DFT results

MoH2Cp2 adsorbed on Mo(110) precovered with 6.8 O per nm², 1.75 nm² cell by r2SCAN+rVV10//rev-vdW-DF2 (remark: the same calculation in rev-vdW-DF2 missed its lab check on clean surfaces) => E$_{ad}$ (negative = bound) -3.38 eV
β-silicon nitride, silicon-site magnesium, charge 0, spin 1, about Cs symmetry, nucleus: N with 3 Si at 1.72 to 1.74 Å, 5.58 Å from the atom with the most spin, mean of 2 alike by r2SCAN on HSE06 geometries (remark: in a test radical the isotropic part was over 25% off the all-electron value) => isotropic ¹⁴N hfcc 1.30 MHz, dipolar hyperfine coupling T of ¹⁴N (A∥ = A$_{iso}$ + 2T) 0.91 MHz
α-cristobalite SiO2(101) with 4.9 single silanols per nm², band of the rock of CH3 bonded to N (mixed with the antisymmetric deformation of CH3 bonded to N; the highest in wavenumber of 3 such; 2 modes per cell) at the reacting site before the step O-Hf(C5H5)(NMe2)2* → O-HfH(C5H5)(NMe2)* + MeN=CH2 (earlier: HfCp(NMe2)3 binds at O-H and loses NMe2 as HNMe2), 1.6 nm² cell by rev-vdW-DF2 (remark: not checked against measurements) => integrated IR absorption intensity per cell, polarised along the surface normal 3.0 km/mol
reaction SiBr* + H* → HBr* + Si* on Si-terminated C54-TiSi2(111) by r2SCAN+rVV10//rev-vdW-DF2 (remark: the same calculation in rev-vdW-DF2 missed its lab check; only an estimate, as no saddle converged) => E$_a$ relative to separately adsorbed reactants 1.62 eV
clean AlN(10$\bar{1}$0) slab, O atom (bonded to H and C; donating an H bond to N) of intact adsorbed HCOOH, 1.08 nm⁻² coverage by r2SCAN on r2SCAN+rVV10 geometries (remark: at best metastable, as a reacted form is lower) => net Bader charge of the oxygen atom in the ground state -1.24 e, net Bader charge of the core-ionized oxygen atom, core-hole charge included -0.76 e, increase in the adsorbate's Bader electron population with the core hole (an overestimate of the charge transfer) 0.30
gas-phase protolysis SiH3N(CH3)2 + CH3OH → SiH2(N(CH3)2)(OCH3) + H2 by ωB97X-D3(BJ) => internuclear separation of the reacting Si–H bond in the first reactant 1.49 Å, Si–H Mayer bond order in the first reactant (reacting bond) 0.95, Hirshfeld charge of Si in the first reactant 0.34 e, length of the hydrogen–oxygen bond that reacts in the second reactant 0.96 Å, Mayer's bond order for the reacting hydrogen-oxygen bond in the second-listed reactant 0.98
OH⁻-induced Ge–Ge cleavage of GeH$_2$(OH)-GeH$_3$ in water (cluster model for Ge), 3 additional explicit water molecules, 1 M etchant, associative mechanism by PBE0-D3(BJ)/SMD//B3LYP-D4 (remark: this method missed its lab check) => reactant-complex free energy at 25 °C, referenced to the free reactants 11.5 kJ mol⁻¹, Gibbs energy of activation for TS1 measured from the separated reactants (Ge-O formation and H transfer, 25 °C) 41.5 kJ mol⁻¹, G(first intermediate, adduct) − G(separated reactants) at 25 °C 37.2 kJ mol⁻¹, G(TS2) − G(separated reactants) for the Ge–Ge bond-breaking step at 25 °C 72.2 kJ mol⁻¹, G(INT2) − G(separated reactants) at 25 °C (bond broken, new group on the center) 55.7 kJ mol⁻¹, ΔG(TS3, H transfer) vs. separated reactants at 25 °C 75.3 kJ mol⁻¹
As substituting for Si at the Σ5 (210)[001] symmetric tilt grain boundary in diamond-cubic Si, substituting on the most compressed Si site, charge 0, one solute atom per 0.99 nm² by DFT (r2SCAN) (remark: not checked against measurements; a carrier is delocalized, so it depends on the cell's size) => E$_{seg}$ relative to a substitutional site in bulk Si (negative if bound) -0.07 eV
gaseous ZnMe(OH), name: hydroxo(methyl)zinc by r2SCAN-D4//ωB97X-D3(BJ) (remark: not checked against measurements; more diffuse functions might bind the anion more; the ion is at best metastable) => adiabatic electron affinity (AEA) -0.10 eV, anion vertical electron detachment energy (VEDE) 0.20 eV
SiO2 on Si(001) (model 2), O atom (bonded to 2 Si at 1.61 to 1.64 Å with an angle of 148°; 2.6 Å from the defect's centre; 0.4 Å into the amorphous SiO2 from the interface) at interstitial H (charge +1; 0.2 Å into the Si from the interface) in a stack by r2SCAN ΔSCF on HSE06 geometries (remark: atoms' shifts narrowly missed their lab check; one small model of the interface; includes a wider rearrangement of the stack; atoms move off their sites) => O 1s CLS vs. the same atom with the defect absent 0.99 eV
Sn(iPr)(NMe2)3 adsorbed on hydroxylated α-Al2O3(0001), with 15.3 bridging OH per nm², non-dissociative adsorption, θ = 0.73 nm⁻² by RPBE-D3//r2SCAN+rVV10 (remark: not checked against measurements) => energy of adsorption, negative when adsorption is favorable -1.16 eV
Al-terminated Al$_3$Ta(110) surface with adsorbed Al(N(CH$_3$)$_2$)Br by RPBE//rev-vdW-DF2 (remark: the same calculation in rev-vdW-DF2 missed its lab check) => formation energy relative to Al(s), HBr(g), CH$_4$(g), NH$_3$(g) and H$_2$(g) 0.16 eV
amorphous In-Ga-Zn-O (In:Ga:Zn = 1:3:6), H atom (neighbours Ga at 1.60 Å (which has 3 O), Zn at 1.78 Å (3 O); nearest O at 2.52 and 2.63 Å) at an O vacancy holding two H (charge +2; as one H on metal and a hydroxyl; the missing O was bonded to 1 Ga and 3 Zn; nearest metals Ga at 1.7 Å, Zn at 2.0 Å, Zn at 2.1 Å, Zn at 2.4 Å and Ga at 3.3 Å) by HSE06 on r2SCAN geometries (remark: such values missed their lab check, which had only other elements; a learned potential made the glass; includes a lasting rearrangement of the glass) => ²H NMR quadrupolar coupling parameter C_Q 0.080 MHz, electric field gradient asymmetry parameter 0.27
hydroxylated m-ZrO$_2$($\bar{1}$11), bridging OH coverage 4.5 nm⁻², reaction O-H* + Ru(tmm)(CO)3 → O-Ru(CO)3(tmm·H)* (Ru(tmm)(CO)3 = tricarbonyl(trimethylenemethane)ruthenium) at a full inhibitor layer of acetic acid (bound by AcOH + OH* → C2H3O2* + H2O; 4.5 per nm²), less one molecule per cell,, cell footprint 1.33 nm², gas pressure set to 10 Pa by transition-state theory on HSE06-D3(BJ)//r2SCAN+rVV10 (remark: not checked against measurements; the product can fall back, so it assumes a further step that takes 1 s; with estimated vibrations) => lg(r$_{net}$ / s⁻¹) per site, competing pathways excluded, T = 150 °C -16.5, lg(r$_{net}$ / s⁻¹) per site, competing pathways excluded, T = 250 °C -15.9, lg(r$_{net}$ / s⁻¹) per site, competing pathways excluded, T = 350 °C -15.5
dissociation of adsorbed Rh(CO) into adsorbed Rh and adsorbed CO on the Rh(111) surface at an initial oxygen coverage of 7.9 atoms/nm², periodic surface cell of 1.01 square nanometres by harmonic transition-state theory on rev-vdW-DF2 (remark: this method missed its lab check on clean surfaces' barriers; the layer rearranges into a higher form than its reference, and a lower one may exist; the search may have missed a lower arrangement of the layer) => log10(k$_1$/s⁻¹), forward step, T = 200 °C 5.2, log10(k$_1$/s⁻¹), forward step, T = 300 °C 6.5, log10(k$_1$/s⁻¹), forward step, T = 400 °C 7.5, log10 of the reverse rate coefficient in s⁻¹ per surface site at 300 °C, for unit coverages of the reacting species 6.0
an isolated pair of neutral Mg and Y atoms, lowest electronic state found by scalar-relativistic r2SCAN => ε$_{HOMO}$(R = 0.5 Å) -1.99 eV, ε$_{HOMO}$(R = 0.6 Å) -3.26 eV, ε$_{HOMO}$(R = 0.7 Å) -4.24 eV, ε$_{HOMO}$(R = 0.8 Å) -3.89 eV, ε$_{HOMO}$(R = 0.9 Å) -3.27 eV, ε$_{HOMO}$(R = 1 Å) -3.18 eV
amorphous InGaZnO4, In atom (bonded to 6 O; 3.33 Å from the defect) at an O vacancy holding one H (charge +1; as H on metal; the missing O was bonded to 2 In and 1 Ga; nearest metals Ga at 1.9 Å, In at 2.1 Å, In at 2.7 Å, In at 3.5 Å and In at 3.6 Å) by DFT (r2SCAN) (remark: not checked against measurements; a learned potential made the glass; without the cell's charged background, about 0.2 eV higher per unit of positive charge; with the core hole its sign may differ) => initial-state In 1s binding energy relative to the average for indium in the defect-free film 0.21 eV, initial-state In 1s core-level shift (CLS) from the same atom's binding energy in the pristine structure -0.02 eV
[Ga(C$_2$H$_8$N$_2$)(H$_2$O)$_4$]3+ = [Ga(C$_2$H$_8$N$_2$)(OH)(H$_2$O)$_3$]2+ + H+ (aqueous), ligand, in any protonation state: ethylenediamine by PBE0-D3(BJ)/SMD//B3LYP-D4 with 12 explicit outer waters (remark: the same calculation in ωB97M-V/SMD missed its lab check; the method's mean absolute error on like measurements is 2.2 log units) => acid dissociation constant (pKa) at 25 °C 3.3
gas-phase dissociative ionization e⁻ + HfCp(OMe)2 → Hf(OMe)2 + Cp⁺ + 2 e⁻ by PBE0-D3(BJ)//ωB97X-D3(BJ) (remark: not checked against measurements) => thermodynamic threshold energy at 0 K 12.50 eV
cubic SrTiO3 (Pm-3m), Mo on Sr's site, in the growth that favours it most, with chemical potentials relative to the elements of 0 eV for Mo and -3.96 eV for Sr by r2SCAN with HSE06 band edges (remark: not checked against measurements) => defect formation energy of the +4 charge state for E$_F$ at the valence band edge -8.01 eV, defect formation energy of the +3 charge state for E$_F$ at the valence band edge -5.88 eV, defect formation energy of the +2 charge state for E$_F$ at the valence band edge -3.65 eV, formation energy with the Fermi level at midgap -1.34 eV
oxidative attack of peracetic acid on the Si–Ge bond of SiH$_3$–GeH$_3$ (a cluster mimicking SiGe) in aqueous medium, microsolvated by 3 additional waters, 1 mol/L etchant, concerted oxidation by LC-ωPBE-D3(BJ)/SMD//B3LYP-D4 (remark: this method missed its lab check; ωB97M-V's barriers for Ge and SiGe are far above those from measured etch rates) => overall free-energy barrier ΔG‡ (25 °C, largest climb from the reactants or any earlier minimum) 133.1 kJ mol⁻¹, lg(k/s⁻¹) per bond from Eyring theory at 25 °C and c(etchant) = 1 mol/L -10.5
gas-phase dissociative ionization e⁻ + SiH3(OMe) → SiH3⁺ + OCH3 + 2 e⁻ by ωB97M-V//ωB97X-D3(BJ) (remark: not checked against measurements) => thermodynamic threshold energy at 0 K 12.66 eV
tantalum (Im$\bar{3}$m), iron at a substitutional site by DFT (r2SCAN) (remark: it's magnetic in only some functionals) => relaxation volume V$_{rel}$ calculated with a supercell of 216 lattice sites -7.0 Å³, shortest defect–Ta distance 2.78 Å, Bader net charge of the iron atom forming the defect -0.70 e, on-site magnetic moment of the Fe point defect, component along the net moment of the supercell 1.75 μB
Ru(0001) with a quarter monolayer of atomic oxygen adsorbed at hcp hollows in a (2×2) arrangement, C atom (bonded to O and 2 C) of intact adsorbed acetone, 0.99 nm⁻² coverage by PBEsol ΔSCF on r2SCAN+rVV10 geometries => C 1s core-level binding energy relative to E$_F$ (calibrated against one experimental peak) 285.89 eV
the gas-phase ion-pair formation e⁻ + PCl2(OEt) → PCl(OEt)⁺ + Cl⁻ + e⁻ by B2GP-PLYP-D3(BJ)//ωB97X-D3(BJ) (remark: not checked against measurements) => thermodynamic threshold energy at 0 K 7.30 eV
bare W(110), MoF6 adsorbed on a full inhibitor layer of 3-hexyne (bound by hexyne → C6H9* + ½ H2; 3.4 per nm²), less one molecule per cell,, 1.48 nm² cell by transition-state theory on optB88-vdW//r2SCAN+rVV10 (remark: not checked against measurements; with estimated vibrations) => activation energy for molecular desorption from the Arrhenius equation at 400 °C 2.84 eV, log10[k$_{des}$,mol (s⁻¹)] at 250 °C -10.8, log10[k$_{des}$,mol (s⁻¹)] at 400 °C -4.7, log10[k$_{des}$,mol (s⁻¹)] at 550 °C -0.8
Si dangling bond back-bonded to three Si atoms near the Si$_2$N$_2$O/Si(001) interface, 1.0 Å into the Si from interface 2, total charge 0, reaction: Si-H + H2O → Si-OH + H2 by r2SCAN + harmonic transition-state theory (remark: one path at one site in one model; the bonds that change differ from those named; only H's modes are counted; no tunnelling; not checked against measurements) => forward H/D kinetic isotope effect at 125 °C 4.4, forward H/D kinetic isotope effect at 400 °C 2.6, hydrogen/deuterium rate ratio of the back reaction at 125 °C 2.3, hydrogen/deuterium rate ratio of the back reaction at 400 °C 2.1
4H-SiC (P63mc), Cl on C's site, 4H polytype, charge +3, on the C site with 4 Si at 1.89 Å, atom: Si with 3 C at 1.82 Å and 1 Cl at 2.38 Å, 2.4 Å from the defect by r2SCAN ΔSCF (remark: such values missed their lab check; the frozen core may make Si's shifts 10 to 20% too large) => Si 2p core-level shift relative to the same site in the perfect crystal 2.10 eV, Si 2p BE shift referenced to the mean over Si sites in the pristine host 2.08 eV, initial-state contribution to the Si 2p core-level shift relative to the same site in the perfect crystal 2.07 eV, final-state relaxation contribution to the Si 2p BE shift from the perfect-lattice value at the same site 0.03 eV
anatase TiO$_2$(101) fluorinated to 10.3 F per nm², reaction Ti* + 4 F* + 3 Al(CH3)3(g) → Ti vacancy + TiF(CH3)3(g) + 3 AlF(CH3)2(g) at a top Ti atom (originally bonded to 4 O and 2 F), in-plane supercell area: 1.16 nm2 by rev-vdW-DF2//r2SCAN+rVV10 (remark: r2SCAN+rVV10 missed its lab check on which materials etch) => overall reaction energy per atom removed 3.28 eV
hexafluorobutadiene adsorbed on fluorinated monoclinic HfO2(-111), with 18.3 F per nm², non-dissociative adsorption, θ = 0.76 nm⁻² by ωB97M-V//r2SCAN+rVV10 (remark: not checked against measurements; the surface is metastable, as it has a lower form) => energy of adsorption, negative when adsorption is favorable -0.65 eV
PtAl (P2$_1$3), unsupported 0.73-nm-thick nanosheet with (100) faces, made, 6-atomic-layer slab, Al/Pt termination on both sides, each cut 0.92 Å above the adjacent Al/Pt layer by DFT (r2SCAN) (remark: this method missed its lab check on elements' work functions) => workfunction ϕ 4.57 eV
gas-phase dissociative ionization e⁻ + AlMe2(nBu) → AlMe(nBu)⁺ + CH3 + 2 e⁻ by B2GP-PLYP-D3(BJ)//ωB97X-D3(BJ) (remark: not checked against measurements) => thermodynamic threshold energy at 0 K 9.09 eV